Calculated properties

- NbGaC2 in #186, (11-20) plane strained biaxially by -1.5%: DFT (PBEsol) computed bandgap energy 0.18 eV